Relaxed structures from a DFT study of an As vacancy near the interface of Al2O3 on As-terminated In0.5Ga0.5As(001)

They can include metastable forms and reference structures, such as a clean host or a free molecule. Learned potentials proposed many of the starting structures, and made any amorphous part.

A periodic cell (Al58As55Ga24H4In24O81, net moment 1 μB), relaxed in r2SCAN:
246
Lattice="11.849 0 0 0 11.7451 0 -0.5169 -0.4714 31.2563" pbc="T T T"
As 0.931 0.701 0.234
As 7.95 2.066 0.248
As 4.132 4.686 0.22
As 8.113 7.711 0.266
As 10.616 4.777 0.414
H 5.24 5.701 0.458
As 0.634 6.45 0.517
As 3.466 9.311 0.629
As 9.597 9.669 0.65
In 11.789 2.707 1.573
In 5.787 8.681 1.556
Ga 2.641 11.415 1.613
In 5.715 2.886 1.685
Ga 8.514 11.714 1.742
Ga 2.603 5.666 1.911
Ga 8.99 5.89 1.87
In 11.673 8.557 1.903
As 4.1 1.244 3.023
As 10.076 1.331 3.116
As 7.375 4.363 3.124
As 4.177 7.139 3.182
As 7.252 10.123 3.213
As 1.409 4.057 3.305
As 1.389 10.072 3.313
As 10.121 7.227 3.533
Ga 8.682 2.771 4.578
In 5.646 11.592 4.649
Ga 2.833 2.654 4.68
In 5.698 5.657 4.694
Ga 2.803 8.572 4.678
In 11.576 11.556 4.668
In 11.711 5.579 4.784
Ga 8.637 8.694 4.776
As 1.412 1.214 6.136
As 7.321 1.293 6.075
As 4.162 4.127 6.162
As 10.032 4.144 6.167
As 1.461 7.107 6.173
As 7.279 7.156 6.167
As 4.127 10.064 6.154
As 10.038 10.111 6.207
In 5.747 2.678 7.638
In 11.672 2.686 7.625
Ga 2.795 5.613 7.606
Ga 8.678 5.671 7.582
In 11.673 8.584 7.607
Ga 2.749 11.489 7.621
Ga 8.669 11.593 7.59
In 5.7 8.598 7.666
As 4.136 1.196 9.087
As 10.048 1.236 9.094
As 1.449 4.151 9.084
As 7.318 4.21 9.064
As 4.134 7.051 9.103
As 10.061 7.104 9.061
As 1.416 10.024 9.112
As 7.325 10.117 9.058
Ga 8.651 2.722 10.493
In 11.668 5.612 10.514
Ga 8.712 8.648 10.472
Ga 2.819 2.677 10.566
In 5.692 5.569 10.602
Ga 2.763 8.495 10.56
In 5.722 11.499 10.598
In 11.666 11.512 10.56
As 7.265 7.203 11.923
As 1.39 1.287 12.008
As 7.295 1.323 12.023
As 10.09 4.067 11.991
As 1.413 7.001 12.037
As 4.177 9.924 11.996
As 10.078 10.027 12.003
As 4.243 4.008 12.156
Ga 8.94 5.898 13.035
Ga 2.796 11.472 13.303
Ga 8.768 -0.131 13.406
Ga 5.745 2.535 13.527
Ga 2.741 5.475 13.52
In -0.187 8.51 13.484
In -0.19 2.66 13.639
In 5.743 8.551 13.644
As 4.204 1.107 14.781
As 1.408 10.125 14.778
As 9.952 6.983 14.894
As 7.409 10.213 14.859
As 9.938 1.301 15.049
As 4.116 6.881 14.952
As 1.365 4.132 15.161
In 7.679 3.062 15.762
Ga 2.879 8.71 16.205
Ga 8.756 8.702 16.254
Ga 2.73 2.338 16.355
In 5.895 5.51 16.485
In -0.213 11.455 16.513
In 5.705 11.462 16.489
In 11.494 5.642 16.597
As 0.749 7.897 17.438
As 6.636 7.894 17.486
H 8.531 0.619 17.644
As 2.016 0.427 17.709
As 4.446 3.479 17.699
As 4.647 9.435 17.788
As 10.61 9.374 17.837
As 7.271 1.424 17.864
As 9.946 4.488 18.354
H 1.054 7.651 18.902
Al 3.012 4.041 19.464
O 9.687 -0.189 19.715
Al 4.634 1.978 19.764
O 1.427 4.731 19.812
O 4.701 0.299 19.923
Al -0.163 3.838 19.908
O 6.921 5.978 19.867
Al 6.959 7.91 19.906
Al 1.629 1.104 20.015
O 0.074 2.049 19.962
Al 8.7 5.799 19.989
O 6.983 9.696 20.115
O 2.919 2.433 20.322
O 8.794 7.58 20.415
Al 10.482 1.112 20.473
Al 7.507 1.848 20.471
O 9.217 2.391 20.531
O 3.845 5.269 20.526
Al 8.399 10.73 20.474
O 5.992 2.815 20.634
Al 5.725 10.903 20.65
Al 5.496 5.843 20.887
O 7.208 0.196 21.041
Al 2.159 5.927 21.058
O 5.479 7.616 21.094
O 1.184 -0.062 21.237
O 2.647 7.608 21.409
O 8.774 5.034 21.627
O 0.403 6.454 21.623
O 11.193 3.883 21.676
Al 9.869 8.319 21.673
O -0.279 8.964 21.824
O 9.161 9.947 21.864
Al 9.352 3.399 22.013
Al 4.154 8.421 22.005
O 4.744 10.158 21.996
O 10.557 0.811 22.265
Al 0.673 10.484 22.346
Al 6.033 3.359 22.39
O 6.236 5.17 22.399
Al 1.092 7.93 22.393
O 7.711 2.561 22.451
O 2.035 4.878 22.539
O 4.364 2.828 22.688
Al 0.225 5.059 22.662
Al 7.928 5.963 22.923
Al 2.755 3.366 22.973
O 9.299 7.238 22.997
O 1.948 9.474 23.033
Al 9.75 10.956 23.191
Al 11.422 1.96 23.321
O 1.248 2.556 23.361
Al 4.791 11.067 23.585
O 5.889 0.809 23.732
O 10.018 3.027 23.696
O 4.113 7.794 23.709
O 11.42 10.781 23.8
O 8.476 0.128 23.972
Al 7.457 1.593 23.976
O 1.233 7.374 24.101
O 3.529 0.586 24.154
O 7.092 7.13 24.211
O 6.236 3.164 24.307
O -0.39 5.208 24.345
Al 4.644 2.014 24.412
O 8.323 4.929 24.391
O 6.137 10.083 24.359
O 9.053 9.531 24.514
Al 8.809 7.807 24.62
Al 2.588 8.644 24.567
O 3.168 3.38 24.772
Al 5.4 7.237 24.771
Al 9.952 4.349 24.912
O 3.775 10.031 24.853
Al 7.719 10.553 24.935
O -0.044 1.455 24.998
Al 6.694 4.668 25.1
Al 1.499 2.44 25.287
O 5.123 5.523 25.261
Al 0.808 6.17 25.341
Al -0.129 -0.238 25.376
Al 3.024 -0.241 25.689
O 7.907 1.696 25.807
Al 3.62 4.695 25.889
O 1.355 10.78 25.924
O 2.458 5.947 25.974
O 9.572 7.052 25.958
Al 5.335 9.903 25.98
O 2.439 1.333 26.343
O 4.941 2.036 26.256
O 0.927 3.701 26.327
O 5.336 8.14 26.309
O 2.25 8.486 26.33
O 10.333 0.083 26.48
O 9.852 3.509 26.459
Al 9.536 1.71 26.589
O 7.128 10.311 26.58
Al 6.565 2.368 26.754
O 6.816 4.138 26.754
O 0.291 6.771 26.932
O 4.426 11.153 26.888
Al 10.574 7.612 27.262
O 11.155 9.3 27.281
Al 1.146 9.603 27.342
O 3.523 3.905 27.507
Al 2.146 7.033 27.496
Al 3.513 2.084 27.553
Al 1.097 3.688 28.047
Al 5.217 7.66 28.042
Al 10.647 10.88 27.992
Al 7.711 10.057 28.24
Al 9.696 3.74 28.311
O 3.844 6.565 28.258
O 9.392 1.962 28.369
O 6.912 2.067 28.427
Al 6.763 4.882 28.351
O 6.597 6.619 28.418
O 8.414 8.497 28.37
O 0.492 11.178 28.375
Al 4.768 11.255 28.649
O 1.869 2.176 28.681
O 11.344 4.146 28.732
O 1.682 5.344 28.737
O 1.781 8.494 28.67
O 9.067 11.146 28.723
O 8.471 4.95 28.764
O 4.719 9.194 28.789
O 4.473 1.375 28.904
O 10.341 6.803 28.852
Al 3.625 4.939 29.017
O 6.565 11.207 29.002
Al 8.439 6.889 29.096
Al 8.012 0.838 29.195
O 5.446 4.143 29.249
O 3.002 11.075 29.217
Al 1.574 0.49 29.37
Al -0.084 5.784 29.355
Al 3.077 9.308 29.592
Al 5.686 2.393 29.704
H 9.51 9.401 30.479

A periodic cell (Al58As55Ga24H4In24O81, charge -2, net moment 1 μB), relaxed in r2SCAN:
246
Lattice="11.849 0 0 0 11.7451 0 -0.5169 -0.4714 31.2563" pbc="T T T"
As 0.953 0.698 0.227
As 7.957 2.049 0.247
As 4.13 4.656 0.206
As 8.122 7.688 0.26
As 10.622 4.734 0.385
H 5.236 5.669 0.46
As 0.634 6.417 0.485
As 3.478 9.298 0.623
As 9.606 9.646 0.651
In 11.789 2.681 1.585
In 5.79 8.651 1.567
Ga 2.646 11.394 1.619
In 5.718 2.857 1.686
Ga 8.52 11.686 1.746
Ga 2.6 5.634 1.9
Ga 8.997 5.85 1.851
In 11.681 8.516 1.9
As 4.109 1.212 3.029
As 10.08 1.296 3.125
As 7.382 4.327 3.122
As 4.175 7.102 3.181
As 7.259 10.093 3.219
As 1.411 4.032 3.31
As 1.39 10.041 3.311
As 10.127 7.181 3.523
Ga 8.684 2.729 4.598
Ga 2.837 2.622 4.691
In 5.701 5.618 4.699
Ga 2.801 8.537 4.689
In 11.577 11.514 4.687
In 5.652 11.559 4.668
In 11.711 5.544 4.808
Ga 8.642 8.642 4.785
As 1.414 1.18 6.143
As 7.329 1.246 6.099
As 4.173 4.085 6.171
As 10.032 4.1 6.182
As 1.464 7.072 6.189
As 7.284 7.105 6.175
As 4.132 10.023 6.162
As 10.042 10.058 6.217
Ga 2.8 5.568 7.63
Ga 8.672 5.614 7.622
In 11.666 8.532 7.649
Ga 2.754 11.453 7.638
Ga 8.667 11.518 7.631
In 5.763 2.646 7.671
In 11.674 2.644 7.657
In 5.705 8.547 7.684
As 4.146 1.153 9.095
As 10.044 1.187 9.104
As 1.446 4.121 9.104
As 7.321 4.168 9.114
As 4.144 7.002 9.121
As 10.058 7.042 9.095
As 1.422 9.982 9.124
As 7.345 10.01 9.095
Ga 2.833 2.654 10.584
Ga 8.667 2.663 10.556
In 11.652 5.559 10.579
Ga 2.769 8.449 10.587
Ga 8.693 8.514 10.583
In 5.742 11.435 10.592
In 11.658 11.462 10.579
In 5.705 5.556 10.675
As 1.41 1.233 11.993
As 7.26 1.258 12.016
As 10.094 4.033 12.029
As 4.191 9.878 12.004
As 10.078 9.973 12.021
As 1.412 6.973 12.068
As 7.327 7.035 12.087
As 4.235 3.976 12.182
Ga 2.802 11.428 13.313
Ga 8.78 -0.146 13.41
Ga 8.693 5.471 13.483
In -0.194 8.477 13.53
Ga 5.784 2.542 13.576
In -0.174 2.606 13.614
Ga 2.756 5.463 13.573
In 5.761 8.496 13.654
As 4.176 1.098 14.742
As 1.415 10.111 14.793
As 9.954 6.982 14.906
As 7.43 10.183 14.863
As 9.948 1.297 15.038
As 4.101 6.908 15.028
As 1.348 4.107 15.177
In 7.531 3.44 15.387
Ga 8.782 8.693 16.302
Ga 2.888 8.758 16.262
In 5.75 -0.211 16.423
Ga 2.727 2.312 16.355
In 5.967 5.616 16.534
In -0.213 11.468 16.488
In 11.486 5.678 16.6
H 8.574 0.896 17.448
As 0.766 7.917 17.489
As 6.602 7.992 17.539
As 7.283 1.662 17.619
As 4.411 3.465 17.747
As 2.013 0.433 17.753
As 4.66 9.582 17.826
As 10.637 9.404 17.876
As 9.934 4.528 18.366
H 1.07 7.669 18.956
Al 2.961 4.102 19.428
O 9.605 -0.132 19.667
O 1.386 4.78 19.785
Al 4.593 2.075 19.857
Al -0.2 3.866 19.898
O 6.922 5.995 19.882
Al 6.94 7.929 19.932
O 4.572 0.401 20.044
Al 1.567 1.099 20.036
O 0.027 2.058 19.956
Al 8.704 5.822 20.004
Al 7.481 1.864 20.116
O 6.941 9.711 20.185
Al 10.407 1.154 20.44
O 8.774 7.608 20.44
O 9.14 2.421 20.513
O 3.83 5.29 20.512
Al 8.345 10.773 20.461
O 2.808 2.56 20.578
O 6.051 2.866 20.604
Al 5.648 10.941 20.6
O 7.144 0.282 20.884
Al 5.494 5.839 20.895
Al 2.141 5.946 21.063
O 5.464 7.611 21.115
O 1.17 -0.063 21.269
O 2.632 7.62 21.442
O 8.785 5.047 21.641
O 11.185 3.856 21.676
O 0.402 6.447 21.656
Al 9.841 8.359 21.688
O 9.155 10.009 21.848
O -0.298 8.961 21.87
Al 9.304 3.384 22.025
Al 4.151 8.427 22.015
O 4.712 10.172 21.986
O 10.52 0.843 22.231
Al 2.733 3.162 22.44
Al 6.091 3.35 22.386
O 6.243 5.174 22.408
Al 1.072 7.913 22.447
Al 0.663 10.476 22.371
O 2.037 4.787 22.457
O 7.739 2.62 22.578
O 4.418 2.8 22.638
Al 0.244 5.021 22.652
Al 7.933 5.971 22.928
O 9.293 7.259 23.003
O 1.912 9.461 23.084
O 1.306 2.481 23.235
Al 9.751 11.032 23.16
Al 11.448 1.982 23.266
Al 4.783 11.086 23.573
O 10.046 3.026 23.694
O 4.119 7.805 23.722
O 5.877 0.814 23.766
O 11.41 10.845 23.797
O 8.46 0.141 23.975
Al 7.436 1.606 24.01
O 3.511 0.597 24.128
O 1.265 7.315 24.136
O 7.098 7.143 24.221
O 6.196 3.177 24.349
O -0.381 5.192 24.328
O 6.127 10.074 24.338
Al 4.6 2.067 24.394
O 8.333 4.942 24.403
O 9.052 9.538 24.515
Al 8.812 7.819 24.625
Al 2.596 8.627 24.582
O 3.22 3.36 24.746
Al 5.409 7.248 24.78
O 3.769 10.046 24.849
Al 9.963 4.339 24.891
Al 7.708 10.55 24.909
O 0.019 1.526 24.959
Al 6.7 4.677 25.101
Al 1.602 2.505 25.171
O 5.146 5.544 25.274
Al -0.092 -0.155 25.358
Al 0.865 6.049 25.365
Al 3.019 -0.217 25.671
O 7.909 1.706 25.826
Al 3.64 4.677 25.841
O 1.353 10.806 25.923
O 2.537 5.983 25.99
O 9.573 7.069 25.967
Al 5.323 9.92 25.964
O 0.997 3.806 26.224
O 2.432 1.362 26.316
O 4.939 2.021 26.271
O 5.336 8.16 26.315
O 2.258 8.515 26.343
O 10.371 0.136 26.465
O 9.871 3.521 26.454
Al 9.534 1.735 26.592
O 7.117 10.332 26.56
Al 6.556 2.384 26.75
O 6.829 4.149 26.759
O 0.325 6.741 26.93
O 4.413 11.163 26.883
Al 10.623 7.605 27.232
O 11.163 9.304 27.272
Al 1.153 9.628 27.339
Al 3.521 2.093 27.524
O 3.523 3.917 27.498
Al 2.18 7.056 27.49
Al 1.137 3.722 27.969
Al 5.235 7.682 28.048
Al 10.65 10.893 27.96
Al 7.698 10.087 28.221
Al 9.713 3.762 28.306
Al 6.776 4.892 28.349
O 3.862 6.597 28.292
O 9.393 1.988 28.372
O 6.906 2.092 28.431
O 6.61 6.628 28.408
O 8.375 8.529 28.4
O 0.488 11.189 28.37
O 1.85 2.194 28.639
Al 4.762 11.273 28.639
O -0.474 4.171 28.665
O 1.71 5.357 28.72
O 1.78 8.509 28.671
O 9.066 11.173 28.681
O 8.487 4.97 28.757
O 10.355 6.827 28.831
O 4.727 9.217 28.793
O 4.46 1.392 28.906
Al 3.638 4.952 29.003
O 6.561 11.237 28.987
Al 8.447 6.91 29.078
Al 8.011 0.862 29.184
O 5.452 4.164 29.247
O 2.996 11.087 29.211
Al -0.056 5.802 29.307
Al 1.572 0.513 29.35
Al 3.081 9.321 29.591
Al 5.675 2.409 29.703
H 9.514 9.388 30.479

A periodic cell (Al58As55Ga24H4In24O81, net moment 1 μB), relaxed in r2SCAN:
246
Lattice="11.849 0 0 0 11.7451 0 -0.5169 -0.4714 31.2563" pbc="T T T"
As 0.938 0.712 0.221
As 7.936 2.053 0.24
As 4.124 4.674 0.19
As 8.115 7.708 0.258
As 10.633 4.785 0.394
H 5.23 5.696 0.405
As 0.653 6.455 0.49
As 3.469 9.319 0.623
As 9.598 9.668 0.642
In 11.795 2.715 1.567
In 5.789 8.682 1.553
Ga 2.646 11.427 1.604
In 5.711 2.902 1.682
Ga 8.515 11.716 1.742
Ga 2.614 5.666 1.896
Ga 9.002 5.895 1.858
In 11.685 8.562 1.887
As 4.103 1.256 3.022
As 10.08 1.339 3.113
As 7.383 4.372 3.117
As 4.18 7.144 3.177
As 7.253 10.129 3.212
As 1.413 4.068 3.301
As 1.392 10.084 3.306
As 10.132 7.235 3.522
Ga 8.685 2.779 4.579
In 5.654 11.61 4.649
Ga 2.839 2.67 4.682
In 5.714 5.676 4.694
Ga 2.806 8.585 4.676
In 11.581 11.566 4.672
In 11.722 5.595 4.785
Ga 8.649 8.704 4.774
As 1.413 1.235 6.141
As 7.331 1.296 6.088
As 4.176 4.146 6.162
As 10.025 4.171 6.162
As 1.464 7.127 6.181
As 7.285 7.183 6.177
As 4.131 10.083 6.152
As 10.043 10.122 6.217
In 5.767 2.705 7.64
In 11.653 2.707 7.616
Ga 2.812 5.637 7.607
Ga 8.685 5.7 7.6
In 11.67 8.595 7.629
Ga 2.755 11.51 7.622
Ga 8.669 11.588 7.621
In 5.713 8.64 7.679
As 4.153 1.221 9.084
As 10.04 1.261 9.105
As 1.414 4.202 9.058
As 7.329 4.237 9.079
As 4.146 7.089 9.109
As 10.053 7.133 9.1
As 1.42 10.049 9.117
As 7.348 10.102 9.125
Ga 2.762 2.706 10.489
Ga 8.701 2.792 10.521
In 11.657 5.649 10.554
In 5.753 5.664 10.612
Ga 2.781 8.54 10.57
Ga 8.697 8.595 10.607
In 5.748 11.533 10.612
In 11.654 11.529 10.56
As 1.419 1.288 11.979
As 4.127 4.137 12.044
As 10.136 4.102 12.025
As 1.403 7.077 12.046
As 4.214 9.95 12.018
As 10.061 10.097 12.049
As 7.321 1.402 12.073
As 7.358 7.07 12.11
Ga 5.404 2.411 13.145
Ga 2.809 11.493 13.305
Ga 8.792 -0.059 13.518
Ga 8.751 5.505 13.503
In -0.186 8.589 13.509
In -0.144 2.662 13.597
Ga 2.702 5.579 13.565
In 5.787 8.54 13.638
As 4.17 1.192 14.792
As 1.442 10.183 14.82
As 9.982 7.075 14.903
As 7.439 10.216 14.884
As 4.115 6.962 14.999
As 10.036 1.375 15.112
As 1.352 4.187 15.157
In 8.213 3.614 16.046
Ga 8.806 8.742 16.331
Ga 2.911 8.798 16.263
In 5.753 -0.192 16.413
Ga 2.76 2.501 16.41
In -0.138 -0.214 16.555
In 5.74 5.555 16.645
In 11.554 5.789 16.563
H 8.574 0.74 17.525
As 0.804 7.987 17.514
As 6.615 7.96 17.511
As 7.309 1.561 17.669
As 2.091 0.555 17.752
As 4.513 3.423 17.82
As 4.697 9.599 17.827
As 10.669 9.462 17.912
As 9.95 4.595 18.289
H 1.116 7.711 18.971
Al 2.968 3.997 19.448
O 9.579 -0.19 19.685
O 1.377 4.716 19.747
O 6.874 5.942 19.841
O -0.022 2.006 19.926
Al -0.202 3.8 19.852
Al 6.904 7.891 19.917
Al 8.64 5.78 19.989
Al 1.551 1.097 20.055
Al 7.453 1.806 20.111
O 6.915 9.668 20.174
O 4.498 0.408 20.287
O 8.743 7.555 20.42
Al 10.378 1.098 20.458
O 9.113 2.38 20.504
O 3.804 5.208 20.547
Al 8.314 10.724 20.479
Al 5.613 10.889 20.61
Al 4.493 2.041 20.673
O 2.699 2.538 20.662
O 6.106 2.856 20.679
O 7.114 0.234 20.896
Al 5.462 5.789 20.879
Al 2.11 5.887 21.04
O 5.434 7.559 21.08
O 1.123 -0.085 21.25
O 2.614 7.564 21.402
O 11.136 3.886 21.59
O 8.739 5.008 21.613
O 0.37 6.428 21.604
Al 9.825 8.304 21.666
O -0.321 8.937 21.838
O 9.117 9.939 21.853
Al 9.316 3.36 22.005
Al 4.125 8.366 21.999
O 4.72 10.086 21.996
O 10.483 0.785 22.245
Al 6.167 3.363 22.438
O 6.226 5.17 22.408
Al 1.06 7.893 22.388
Al 0.645 10.445 22.351
O 4.409 2.696 22.455
O 1.974 4.791 22.488
O 7.785 2.6 22.645
Al 0.173 5.018 22.622
Al 2.697 3.21 22.684
Al 7.915 5.942 22.922
O 9.284 7.208 22.989
O 1.921 9.438 23.026
Al 9.73 10.923 23.183
Al 11.398 1.883 23.316
O 1.231 2.443 23.287
Al 4.785 11.016 23.562
O 5.88 0.779 23.726
O 10.085 3.032 23.668
O 4.093 7.754 23.703
O 11.402 10.784 23.795
O 8.464 0.069 23.997
Al 7.456 1.523 24.003
O 3.521 0.546 24.099
O 1.222 7.335 24.087
O 7.084 7.108 24.215
O 6.099 3.177 24.298
O 11.434 5.199 24.312
Al 4.622 1.974 24.408
O 8.3 4.894 24.388
O 6.129 10.046 24.354
O 9.056 9.481 24.511
O 3.215 3.318 24.591
Al 8.805 7.761 24.62
Al 2.574 8.601 24.551
Al 5.386 7.213 24.766
O 3.761 9.999 24.834
Al 9.945 4.323 24.892
Al 7.713 10.485 24.941
O -0.05 1.437 25.001
Al 6.665 4.646 25.097
Al 1.522 2.417 25.184
O 5.108 5.508 25.252
Al 0.813 6.105 25.311
Al -0.139 -0.253 25.381
Al 3.011 -0.271 25.653
O 7.886 1.687 25.802
Al 3.594 4.633 25.783
O 2.475 5.925 25.926
O 1.345 10.76 25.917
O 9.564 7.003 25.956
Al 5.315 9.875 25.972
O 4.932 1.984 26.243
O 0.981 3.711 26.223
O 2.444 1.325 26.268
O 5.322 8.116 26.301
O 2.238 8.462 26.312
O 9.851 3.478 26.439
O 10.313 0.055 26.471
Al 9.522 1.685 26.583
O 7.11 10.275 26.58
O 6.803 4.106 26.744
Al 6.543 2.342 26.759
O 0.299 6.723 26.902
O 4.405 11.13 26.868
Al 10.59 7.565 27.238
O 11.145 9.263 27.262
Al 1.138 9.575 27.33
O 3.51 3.871 27.431
Al 3.496 2.051 27.516
Al 2.151 7.003 27.46
Al 1.1 3.667 27.961
Al 5.208 7.634 28.032
Al 10.625 10.839 27.979
O 3.835 6.542 28.239
Al 7.688 10.032 28.245
Al 9.688 3.719 28.291
Al 6.751 4.858 28.337
O 9.373 1.943 28.357
O 6.892 2.043 28.428
O 6.588 6.594 28.41
O 8.397 8.477 28.377
O 0.467 11.147 28.362
O 1.848 2.144 28.608
Al 4.747 11.231 28.632
O 11.35 4.116 28.669
O 1.686 5.3 28.691
O 1.772 8.46 28.651
O 9.048 11.125 28.714
O 8.46 4.924 28.75
O 10.342 6.769 28.83
O 4.705 9.172 28.773
O 4.447 1.352 28.884
Al 3.614 4.901 28.957
O 6.543 11.189 28.995
Al 8.436 6.865 29.084
Al 7.995 0.817 29.193
O 5.417 4.114 29.21
O 2.977 11.047 29.186
Al 1.555 0.47 29.341
Al -0.079 5.743 29.328
Al 3.062 9.282 29.576
Al 5.655 2.369 29.696
H 9.507 9.402 30.47

A periodic cell (Al58As55Ga24H4In24O81, charge -2, net moment 1 μB), relaxed in r2SCAN:
246
Lattice="11.849 0 0 0 11.7451 0 -0.5169 -0.4714 31.2563" pbc="T T T"
As 4.012 4.68 0.101
As 0.98 0.624 0.25
As 8.169 7.614 0.283
As 8.45 1.747 0.409
As 10.624 4.641 0.401
H 5.225 5.541 0.401
As 0.617 6.346 0.502
As 3.535 9.281 0.602
As 9.707 9.519 0.67
In 6.008 2.629 1.32
In 11.782 2.587 1.611
In 5.848 8.614 1.551
Ga 2.74 11.387 1.625
Ga 8.74 11.529 1.832
Ga 2.619 5.613 1.871
Ga 9.024 5.751 1.885
In 11.762 8.447 1.925
As 4.263 1.229 2.922
As 7.399 4.181 3.033
As 4.225 7.061 3.154
As 7.332 10.022 3.236
As 10.21 1.192 3.266
As 1.459 3.985 3.28
As 1.474 9.998 3.308
As 10.176 7.116 3.525
Ga 2.95 2.596 4.609
Ga 8.739 2.673 4.59
In 5.772 5.534 4.609
In 5.709 11.542 4.612
Ga 2.877 8.5 4.678
In -0.077 5.488 4.797
Ga 8.693 8.578 4.787
In 11.716 11.44 4.776
As 1.54 1.176 6.138
As 7.372 1.201 6.097
As 4.233 4.066 6.138
As 7.318 7.034 6.14
As 4.201 10.009 6.142
As 10.072 4.069 6.177
As 1.516 7.041 6.175
As 10.09 10.003 6.23
In -0.111 2.616 7.617
In 5.814 2.631 7.639
Ga 2.859 5.546 7.6
Ga 8.709 5.584 7.602
In 5.764 8.513 7.639
In 11.715 8.491 7.641
Ga 2.837 11.444 7.628
Ga 8.713 11.48 7.624
As 4.2 1.162 9.095
As 10.085 1.183 9.083
As 1.489 4.114 9.079
As 7.353 4.153 9.11
As 4.197 6.991 9.105
As 10.078 7.025 9.08
As 1.469 9.976 9.098
As 7.38 9.971 9.096
Ga 8.715 2.664 10.542
In 11.672 5.541 10.529
Ga 2.816 8.452 10.542
In -0.156 11.456 10.538
Ga 2.874 2.667 10.561
Ga 8.715 8.47 10.589
In 5.787 11.435 10.562
In 5.754 5.56 10.67
As 1.438 1.243 11.956
As 7.275 1.276 12.009
As 10.098 4.083 12.015
As 1.413 6.998 12.002
As 4.215 9.897 11.983
As 10.103 9.971 11.987
As 7.383 6.982 12.143
As 4.253 4.004 12.188
Ga 2.828 11.459 13.28
Ga 8.787 -0.171 13.353
In -0.161 2.636 13.526
Ga 2.695 5.481 13.505
In -0.143 8.516 13.492
Ga 5.776 2.563 13.604
Ga 8.709 5.405 13.643
In 5.826 8.539 13.594
As 4.166 1.126 14.734
As 1.382 10.214 14.772
As 9.976 1.285 14.947
As 10.028 7.037 14.879
As 3.934 7.125 14.878
As 7.434 10.214 14.879
As 1.308 4.156 15.132
In 7.85 3.23 15.167
Ga 8.859 8.734 16.242
Ga 2.746 2.448 16.294
Ga 2.812 8.916 16.287
In 5.766 -0.129 16.421
In -0.201 -0.198 16.504
In 11.494 5.732 16.608
In 5.087 5.922 16.842
H 8.585 0.92 17.464
As 0.755 7.986 17.518
As 6.565 7.994 17.534
As 7.319 1.747 17.57
As 2.031 0.565 17.731
As 4.476 3.538 17.685
As 10.629 9.474 17.896
As 4.674 9.661 17.853
As 9.937 4.561 18.364
H 1.085 7.774 18.984
Al 2.994 4.017 19.434
O 9.576 -0.12 19.674
O 1.411 4.746 19.774
O -0.027 2.068 19.945
Al -0.199 3.875 19.89
O 6.914 5.972 19.877
Al 6.92 7.909 19.931
Al 1.535 1.137 20.031
Al 7.417 1.874 20.032
Al 8.696 5.816 20.022
O 6.928 9.688 20.178
O 4.453 0.415 20.313
Al 10.355 1.179 20.446
O 8.75 7.606 20.441
Al 8.306 10.782 20.449
O 9.063 2.43 20.531
O 3.828 5.235 20.539
O 2.738 2.554 20.56
Al 5.59 10.892 20.555
O 6.052 2.867 20.7
O 7.078 0.284 20.796
Al 4.46 2.019 20.785
Al 5.485 5.815 20.885
Al 2.127 5.92 21.034
O 5.44 7.584 21.092
O 1.114 -0.023 21.262
O 2.618 7.603 21.388
O 0.372 6.459 21.591
O 11.162 3.875 21.664
O 8.754 5.053 21.67
Al 9.804 8.375 21.685
O -0.331 8.982 21.818
O 9.106 10.025 21.851
Al 9.287 3.39 22.04
Al 4.131 8.398 21.996
O 4.725 10.114 21.993
O 10.465 0.869 22.244
Al 0.624 10.494 22.343
O 6.216 5.198 22.424
Al 1.054 7.941 22.354
O 4.373 2.745 22.495
Al 6.152 3.397 22.457
O 1.994 4.879 22.523
Al 0.174 5.075 22.639
O 7.761 2.646 22.69
Al 2.72 3.333 22.827
Al 7.901 5.986 22.958
O 9.271 7.272 23.008
O 1.909 9.488 23.005
Al 9.706 11.037 23.167
Al 11.399 1.989 23.283
O 1.242 2.538 23.312
Al 4.774 11.061 23.555
O 5.861 0.831 23.743
O 10.049 3.076 23.712
O 4.078 7.786 23.702
O 11.368 10.821 23.777
O 8.451 0.158 24.033
O 3.512 0.599 24.115
Al 7.417 1.6 24.073
O 1.202 7.394 24.057
O 7.063 7.178 24.197
O 6.077 3.211 24.322
O 11.408 5.257 24.318
O 8.267 4.946 24.44
O 6.117 10.111 24.357
Al 4.619 2.01 24.477
Al 2.555 8.651 24.537
O 9.028 9.552 24.516
O 3.223 3.383 24.644
Al 8.772 7.837 24.626
Al 5.375 7.247 24.765
O 3.743 10.044 24.819
Al 9.925 4.371 24.925
O -0.05 1.465 24.95
Al 7.696 10.556 24.957
Al 1.477 2.449 25.209
Al 6.652 4.645 25.164
O 5.11 5.546 25.295
Al 0.781 6.192 25.29
Al -0.17 -0.209 25.362
Al 2.988 -0.232 25.653
Al 3.575 4.703 25.832
O 7.803 1.7 25.901
O 2.433 5.975 25.904
O 1.317 10.81 25.9
O 9.511 7.073 25.969
Al 5.299 9.92 25.97
O 0.925 3.739 26.228
O 2.422 1.367 26.269
O 4.914 2.048 26.305
O 5.304 8.163 26.285
O 2.209 8.516 26.297
O 10.3 0.13 26.469
O 9.81 3.515 26.465
Al 9.464 1.73 26.623
O 7.083 10.312 26.588
O 6.787 4.11 26.807
Al 6.502 2.353 26.941
O 0.256 6.812 26.856
O 4.383 11.177 26.855
Al 10.553 7.627 27.241
O 11.114 9.326 27.25
Al 1.109 9.633 27.324
Al 3.428 2.11 27.54
O 3.416 3.932 27.46
Al 2.098 7.057 27.455
Al 1.074 3.733 27.962
Al 5.183 7.685 28.016
Al 10.6 10.898 27.975
O 3.794 6.612 28.193
Al 9.655 3.758 28.343
Al 7.661 10.083 28.257
O 0.445 11.203 28.347
O 9.31 1.992 28.381
Al 6.72 4.917 28.375
O 6.564 6.653 28.4
O 8.369 8.527 28.401
O 1.789 2.187 28.612
O 1.618 5.415 28.647
O 1.74 8.519 28.64
Al 4.715 11.286 28.626
O 6.825 2.135 28.651
O 11.323 4.166 28.672
O 4.688 9.225 28.744
O 9.023 11.167 28.691
O 8.435 4.982 28.771
O 10.329 6.821 28.829
O 4.386 1.399 28.87
Al 3.558 5.008 28.985
O 6.509 11.249 28.994
Al 8.419 6.914 29.106
O 5.332 4.229 29.182
O 2.952 11.079 29.175
Al 7.977 0.844 29.292
Al 1.528 0.502 29.362
Al -0.113 5.787 29.355
Al 3.049 9.315 29.57
Al 5.441 2.505 29.804
H 9.569 9.335 30.498
